Simulation summary

Calculations on the (110) face of tetragonal cesium tin iodide (top layer a half layer of Sn2I2, then I) with r2SCAN+rVV10 yield a computed Eg(surface) of 0.48 eV. With DFT-r2SCAN, we obtain for the (011) face of thallium(I) nitrate-III [Pnma] (top layer O, then N and O) a computed Eg(surface) of 3.35 eV. With r2SCAN+rVV10, we obtain for the (010) face of NbBa3P3O [Pnma] (top layer Ba, then P) a computed Eg(surface) of 1.23 eV. Calculations on the (010) surface of SnGeTe2 [Pm] (ending in half a plane of GeTe over SnTe) with r2SCAN+rVV10 yield a computed Eg(surface) of 0.14 eV. With r2SCAN+rVV10, we obtain for the (100) surface of C17H9Cl2NO3Pb [P-1] (ending in H over Cl) a computed Eg(surface) of 1.74 eV. Calculations on the (100) face of Al2SeS2 [I4_1md] (top layer Al, then a half layer of S and Al2Se2S2) with r2SCAN+rVV10 yield a computed Eg(surface) of 2.91 eV. Calculations on the (10-11) face of silver copper oxide Ag3CuO2 [R-3m] (top layer a half layer of Ag, then O) with DFT-r2SCAN yield a computed Eg(surface) of 0.33 eV. Calculations on the (112) surface of scheelite-type LuVO4 [I41/a] (ending in O over 2 O) with DFT-r2SCAN yield a computed Eg(surface) of 2.66 eV.